low-density non-crystalline InGaZnO<sub>4</sub> (mass density 5.53 g/cm³), O atom (neighbours In at 2.03 Å (which has 5 O), In at 2.09 Å (6 O), In at 2.16 Å (4 O); 3.35 Å from the defect) at an O vacancy (charge 0; the missing O was bonded to 3 In and 1 Ga; nearest metals In at 1.7 Å, Ga at 1.8 Å, In at 2.4 Å, In at 2.6 Å and Zn at 3.3 Å) by r²SCAN ΔSCF (remark: not checked against measurements; a learned potential made the glass) -> E<sub>B</sub>(O 1s) − ⟨E<sub>B</sub>(O 1s, defect-free film)⟩ -1.06 eV
clean Si-Co-Si trilayer-terminated CoSi<sub>2</sub>(111), O atom (in OH; bonded to H, and to Si of the surface; accepting an H bond from O) of reacted H2O2 (split into OH (on Si) and OH (on Co and Si)), coverage 0.91 per nm² by PBEsol ΔSCF on r²SCAN+rVV10 geometries (remark: not checked against measurements; other products may be lower) -> ΔBE(O 1s) vs. O bonded to H and O in H<sub>2</sub>O<sub>2</sub>(g), adsorbate-free work function added -4.10 eV
amorphous phase of In-Ga-Zn-O with 3:1:1 cation stoichiometry, O atom (neighbours In at 2.09 Å (which has 5 O), In at 2.17 Å (5 O), In at 2.19 Å (5 O); 2.44 Å from the defect) at an O vacancy (charge +2; the missing O was bonded to 4 In; nearest metals In at 2.3 Å, In at 2.4 Å, In at 2.5 Å, In at 2.6 Å and In at 3.6 Å) by r²SCAN ΔSCF (remark: not checked against measurements; a learned potential made the glass; without the cell's charged background, about 0.2 eV higher per unit of positive charge) -> E<sub>B</sub>(O 1s) − ⟨E<sub>B</sub>(O 1s, defect-free film)⟩ 0.21 eV
wurtzite GaN (space group P63mc), interstitial O, charge 0, atom: O with 1 N at 1.46 Å and 2 Ga at 1.81 to 1.95 Å, part of the defect by r²SCAN ΔSCF (remark: such values missed their lab check) -> O 1s binding energy minus that of oxygen substituting for nitrogen in charge state +1 -0.71 eV, initial-state contribution to the O 1s core-level shift relative to substitutional O on the N site in charge state +1 -1.23 eV, final-state screening term in ΔE<sub>B</sub>(O 1s) relative to O_N(q = +1) 0.52 eV
monoclinic HfO2 (space group P21/c), interstitial Ir, charge +1, atom: O with 1 Ir at 2.06 Å and 3 Hf at 2.11 to 2.24 Å, 2.1 Å from the defect by PBEsol ΔSCF on r²SCAN geometries (remark: such values missed their lab check) -> O 1s binding energy shift with respect to the corresponding site in the pristine bulk 0.99 eV, O 1s BE shift referenced to the mean over O sites in the pristine host 0.75 eV
amorphous SiO2 with 4.1 Si-CH3 per nm², O atom (in a molecule with no bond to the surface; bonded to C and Si; one of 3 alike) of intact adsorbed SiPh(OMe)3, coverage 0.69 per nm² by PBEsol ΔSCF on r²SCAN+rVV10 geometries (remark: not checked against measurements; one small patch, and a learned potential made the glass) -> core-level O 1s binding-energy shift (relative to O bonded to C and Si in gaseous SiPh(OMe)3) -0.83 eV
amorphous In-Ga-Zn oxide (In:Ga:Zn = 3:1:2), O atom (neighbours In at 2.08 Å (which has 5 O), In at 2.10 Å (5 O), In at 2.16 Å (5 O)), defect-free, quenched sample 1 by r²SCAN ΔSCF (remark: not checked against measurements; a learned potential made the glass) -> E<sub>B</sub>(O 1s) − ⟨E<sub>B</sub>(O 1s, defect-free film)⟩ -0.25 eV
SiO<sub>2</sub>/Si(001) (model 4), O atom (bonded to 3 Si at 1.74 to 1.83 Å; 1.8 Å from the defect's centre; 6.1 Å into the amorphous SiO2 from the interface) at a Si dangling bond (backed by three O) (charge +1; 4.3 Å into the amorphous SiO2 from the interface) in a stack by PBEsol ΔSCF on HSE06 geometries (remark: atoms' shifts narrowly missed their lab check; one small model of the interface; a final state kept from drawing electrons into an empty level) -> ΔBE(O 1s) vs. the interior mean of defect-free amorphous SiO<sub>2</sub> 2.68 eV, initial-state (IS) core-level shift ΔE<sub>IS</sub> of O 1s, with the mean binding energy inside the defect-free amorphous SiO<sub>2</sub> taken as zero 3.07 eV, core-hole screening part of the oxygen 1s XPS peak shift from the mean position inside the defect-free amorphous SiO<sub>2</sub> layer -0.39 eV
a-SiO<sub>2</sub>-coated MoS<sub>2</sub> monolayer, O atom (bonded to 2 Si at 1.63 to 1.64 Å with an angle of 118°; 1.8 Å into the amorphous SiO2 from the interface) in a stack by r²SCAN ΔSCF on HSE06+D3(BJ) geometries (remark: atoms' shifts narrowly missed their lab check; one small model of the interface) -> O 1s CLS vs. mean BE inside a-SiO<sub>2</sub> -0.32 eV
rutile GeO2 (space group P42/mnm), As on Ge's site next to a vacancy of Ge, charge -3, atom: O with 2 Ge at 1.75 to 1.76 Å, 2.0 Å from the defect by r²SCAN ΔSCF (remark: such values missed their lab check) -> O 1s core-level shift relative to the perfect crystal -2.64 eV, initial-state term of ΔE<sub>B</sub>(O 1s) (defective minus perfect crystal) -2.84 eV, final-state relaxation contribution to the O 1s BE shift from the perfect-lattice value 0.20 eV
amorphous InGaO_x (In/Ga = 1/5), O atom (neighbours Ga at 1.83 Å (which has 4 O), Ga at 1.90 Å (4 O), Ga at 2.05 Å (4 O); 2.29 Å from the defect) at an O vacancy holding one H (charge -1; as H on metal; the missing O was bonded to 3 Ga; nearest metals Ga at 1.8 Å, Ga at 1.9 Å, Ga at 2.2 Å, Ga at 3.3 Å and Ga at 3.9 Å) by LAK ΔSCF on r²SCAN geometries (remark: not checked against measurements; a learned potential made the glass; metals trap two of the electrons, and in HSE06 such forms are almost never as stable as charge +1; without the cell's charged background, about 0.2 eV higher per unit of positive charge) -> E<sub>B</sub>(O 1s) − ⟨E<sub>B</sub>(O 1s, defect-free film)⟩ 0.16 eV
α-Al<sub>2</sub>O<sub>3</sub>, Os<sub>Al</sub>, charge -1, atom: O with 3 Al at 1.79 to 1.93 Å and 1 Os at 2.09 Å, 2.1 Å from the defect by HSE06 ΔSCF on r²SCAN geometries (remark: such values missed their lab check) -> O 1s core-level shift relative to the perfect crystal -0.83 eV
amorphous HfO2 on amorphous In2O3, O atom (bonded to 3 In at 2.06 to 2.13 Å; 3.1 Å from the defect's centre; 2.8 Å into the amorphous In2O3 from the interface) at an O vacancy with added NH (charge 0; 1.0 Å into the amorphous In2O3 from the interface) in a stack by PBEsol ΔSCF on HSE06 geometries (remark: atoms' shifts narrowly missed their lab check; one small model of the interface) -> O 1s CLS vs. the same atom with the defect absent 0.05 eV, O 1s binding-energy shift excluding final-state screening, vs. the same atom with no defect 0.07 eV, core-hole screening contribution to the O 1s shift with respect to the same atom in the absence of the defect -0.02 eV
non-crystalline Y<sub>2</sub>O<sub>3</sub> layer over a non-crystalline SiO<sub>2</sub> underlayer, O atom (bonded to 5 Y at 2.17 to 2.79 Å; 5.0 Å into the amorphous Y2O3 from the interface) in a stack by r²SCAN ΔSCF on HSE06 geometries (remark: atoms' shifts narrowly missed their lab check; one small model of the interface) -> O 1s CLS vs. mean BE inside a-Y<sub>2</sub>O<sub>3</sub> 0.29 eV
amorphous SiO2 on amorphous InGaZnO4 (model 2), O atom (bonded to 1 Si at 1.60 Å and 1 Zn at 1.91 Å with an angle of 124°; 3.2 Å from the defect's centre; 0.1 Å into the amorphous SiO2 from the interface) at an O vacancy with added 2 F (charge 0; 1.5 Å into the amorphous InGaZnO4 from the interface) in a stack by HSE06 ΔSCF (remark: atoms' shifts narrowly missed their lab check; one small model of the interface; includes a wider rearrangement of the stack) -> O 1s CLS vs. the same atom with the defect absent -0.68 eV
monoclinic ZrO<sub>2</sub> (space group No. 14), V<sub>O</sub>-V<sub>Zr</sub> complex, charge -2, on the O site with 3 Zr at 2.05 to 2.16 Å, atom: O with 2 Zr at 1.94 to 2.02 Å, 2.1 Å from the defect by PBEsol ΔSCF on r²SCAN geometries (remark: such values missed their lab check) -> O 1s binding energy shift with respect to the corresponding site in the pristine bulk -1.18 eV, O 1s BE shift referenced to the mean over O sites in the pristine host -1.40 eV
monoclinic Ga<sub>2</sub>O<sub>3</sub>, Al<sub>Ga</sub>-Si<sub>Ga</sub> complex, charge +1, on the Ga site with 6 O at 1.94 to 2.07 Å and the Ga site with 4 O at 1.84 to 1.87 Å, atom: O with 1 Si at 1.66 Å and 1 Al at 2.00 Å, 1.7 Å from the defect by HSE06 ΔSCF on r²SCAN geometries (remark: such values missed their lab check) -> O 1s binding energy shift with respect to the corresponding site in the pristine bulk 0.75 eV, O 1s BE shift referenced to the mean over O sites in the pristine host 0.85 eV
nitrided 4H-SiC/SiO<sub>2</sub> stack with (0001) and (000-1) interfaces, O atom (bonded to 2 Si at 1.63 to 1.64 Å with an angle of 155°; 2.6 Å from the defect's centre; 5.4 Å into the amorphous SiO2 from the interface at the Si face (0001) of 4H-SiC) at an O vacancy (charge 0; 4.6 Å into the amorphous SiO2 from the interface at the Si face (0001) of 4H-SiC) in a stack by r²SCAN ΔSCF on HSE06 geometries (remark: atoms' shifts narrowly missed their lab check; one small model of the interface) -> ΔBE(O 1s) vs. the interior mean of defect-free amorphous SiO<sub>2</sub> -0.27 eV
amorphous phase of In-Ga-Zn-O with 1:1:4 cation stoichiometry, O atom (neighbours Zn at 1.89 Å (which has 3 O), Zn at 2.05 Å (5 O), Zn at 2.06 Å (4 O), Zn at 2.15 Å (4 O); 2.86 Å from the defect) at an O vacancy (charge 0; the missing O was bonded to 4 Zn; nearest metals Zn at 1.7 Å, Zn at 1.8 Å, Zn at 2.0 Å, Zn at 2.1 Å and Zn at 2.8 Å) by LAK ΔSCF on r²SCAN geometries (remark: not checked against measurements; a learned potential made the glass) -> E<sub>B</sub>(O 1s) − ⟨E<sub>B</sub>(O 1s, defect-free film)⟩ 0.14 eV
bixbyite In<sub>2</sub>O<sub>3</sub>, Si<sub>In</sub>-V<sub>In</sub> complex, charge -2, on the In site with 6 O at 2.18 Å and the In site with 6 O at 2.13 to 2.23 Å, atom: O with 1 Si at 1.63 Å and 2 In at 2.13 to 2.41 Å, 1.6 Å from the defect by PBEsol ΔSCF on r²SCAN geometries (remark: such values missed their lab check) -> O 1s core-level shift relative to the perfect crystal -0.30 eV
amorphous InGaO_x (In/Ga = 1/1), hydroxyl's O at an O vacancy holding two H (charge +2) by r²SCAN ΔSCF (remark: a learned potential made the glass; without the cell's charged background, about 0.2 eV higher per unit of positive charge; some sites aren't minima in HSE06) -> O 1s ⟨ΔE<sub>b</sub>⟩ over 4 sites (zero at the mean O binding energy of the film without defects) 1.54 eV, O 1s BE shift vs. the defect-free film's O mean (lowest of 4 sites) 1.39 eV, shift in O 1s core-electron binding energy (ΔCEBE) from the O average of the film without defects, maximum of 4 sites 1.66 eV
amorphous In-Ga-Zn oxide (In:Ga:Zn = 5:1:3), O atom (of a hydroxyl; neighbours In at 2.21 Å (which has 6 O), In at 2.33 Å (6 O), In at 2.44 Å (5 O); H at 1.005 Å; 1.01 Å from the defect) at interstitial H (charge +1; as a hydroxyl; nearest metals In at 2.5 Å, In at 2.6 Å, In at 2.7 Å, In at 2.7 Å and In at 3.0 Å) by LAK ΔSCF on r²SCAN geometries (remark: a learned potential made the glass; without the cell's charged background, about 0.2 eV higher per unit of positive charge) -> E<sub>B</sub>(O 1s) − ⟨E<sub>B</sub>(O 1s, defect-free film)⟩ 1.71 eV
amorphous InZnO_x (In/Zn = 5/1), O atom (neighbours In at 2.12 Å (which has 4 O), In at 2.14 Å (5 O), In at 2.29 Å (6 O), In at 2.36 Å (6 O); 2.42 Å from the defect) at an O vacancy holding two H (charge 0; as two H on metals; the missing O was bonded to 3 In; nearest metals In at 2.0 Å, In at 2.1 Å, In at 2.3 Å, In at 2.8 Å and In at 3.3 Å) by LAK ΔSCF on r²SCAN geometries (remark: not checked against measurements; a learned potential made the glass) -> E<sub>B</sub>(O 1s) − ⟨E<sub>B</sub>(O 1s, defect-free film)⟩ 0.28 eV
B3 AlAs, O<sub>As</sub>, charge -1, atom: O with 3 Al at 1.84 to 1.98 Å, part of the defect by HSE06 ΔSCF on r²SCAN geometries (remark: such values missed their lab check) -> O 1s binding energy minus that of oxygen substituting for arsenic in charge state +1 -1.31 eV
amorphous In-Ga-Zn oxide (In:Ga:Zn = 5:1:6), O atom (neighbours Zn at 1.88 Å (which has 4 O), In at 2.02 Å (5 O), In at 2.12 Å (6 O); 3.77 Å from the defect) at an O vacancy holding one H (charge +1; as H on metal; the missing O was bonded to 1 In, 1 Ga and 2 Zn; nearest metals Zn at 1.9 Å, In at 2.0 Å, Ga at 2.9 Å, Zn at 3.5 Å and Zn at 3.6 Å) by HSE06 ΔSCF on r²SCAN geometries (remark: not checked against measurements; a learned potential made the glass; includes a lasting rearrangement of the glass; without the cell's charged background, about 0.2 eV higher per unit of positive charge) -> E<sub>B</sub>(O 1s) − ⟨E<sub>B</sub>(O 1s, defect-free film)⟩ -0.68 eV
uncovered, distorted (100) face of TaN in its cubic phase, O atom (bonded to H and C, and to Ta of the surface) of intact adsorbed MeOH, coverage 0.65 per nm² by RPBE ΔSCF on r²SCAN+rVV10 geometries (remark: not checked against measurements; the thin slab distorts; the surface is metastable, as it has a lower form; the slab is probably too thin, so it may be 0.4 eV off) -> core-level O 1s binding-energy shift (relative to O bonded to H and C in gaseous MeOH, after adding the adsorbate-free surface's work function) -1.41 eV
clean NiAl(110) surface, O atom (bonded to N, and to Al of the surface) of intact adsorbed Co(CO)3(NO), coverage 1.08 per nm² by PBEsol ΔSCF on r²SCAN+rVV10 geometries (remark: not checked against measurements) -> ΔBE(O 1s) vs. O bonded to N in Co(CO)<sub>3</sub>(NO)(g) (adsorbate-free surface work function Φ added) -5.04 eV
amorphous phase of In-Ga-Zn-O with 10:1:1 cation stoichiometry, O atom (neighbours In at 2.16 Å (which has 5 O), In at 2.18 Å (5 O), In at 2.29 Å (6 O), In at 2.32 Å (7 O)), defect-free, quenched sample 2 by HSE06 ΔSCF on r²SCAN geometries (remark: not checked against measurements; a learned potential made the glass) -> E<sub>B</sub>(O 1s) − ⟨E<sub>B</sub>(O 1s, defect-free film)⟩ 0.39 eV
clean RuAl(110) surface, O atom (bonded to H and O, and to Ru of the surface) of intact adsorbed H2O2, coverage 1.00 per nm² by RPBE ΔSCF on r²SCAN+rVV10 geometries (remark: not checked against measurements; at best metastable, as a reacted form is lower) -> ΔBE(O 1s) vs. O bonded to H and O in H<sub>2</sub>O<sub>2</sub>(g), adsorbate-free work function added -3.18 eV
a-Al<sub>2</sub>O<sub>3</sub>/SnO(001), O atom (bonded to 4 Al at 1.81 to 2.03 Å; 3.6 Å into the amorphous Al2O3 from the interface) in a stack by HSE06 ΔSCF on HSE06+D3(BJ) geometries (remark: atoms' shifts narrowly missed their lab check; one small model of the interface; includes this model's interface dipole) -> O 1s BE shift (reference: mean peak position inside the SnO) 2.33 eV
non-crystalline Al<sub>2</sub>O<sub>3</sub> layer over a non-crystalline InGaZn<sub>4</sub>O<sub>7</sub> underlayer, O atom (bonded to 1 H at 0.97 Å and 2 Al at 1.87 to 1.88 Å; bonded to the added H; 2.7 Å into the amorphous Al2O3 from the interface) at an O vacancy with added 2 H (charge +4; 1.6 Å into the amorphous Al2O3 from the interface) in a stack by r²SCAN ΔSCF on HSE06 geometries (remark: atoms' shifts narrowly missed their lab check; one small model of the interface; includes a wider rearrangement of the stack; atoms move off their sites; the passivant doesn't stay bonded at the defect; includes this model's interface dipole) -> ΔBE(O 1s) vs. the interior mean of defect-free amorphous InGaZn<sub>4</sub>O<sub>7</sub> 3.03 eV
O(2×2)/Ru(0001) surface with hcp-site O at 1/4 ML coverage, O atom (bonded to C, and to Ru of the surface) of intact adsorbed COS, coverage 0.99 per nm² by RPBE ΔSCF on r²SCAN+rVV10 geometries (remark: not checked against measurements; partly dissociated, with a bond stretched by over 18%; at best metastable, as a reacted form is lower) -> ΔBE(O 1s) vs. O bonded to C in COS(g) (adsorbate-free surface work function Φ added) -4.70 eV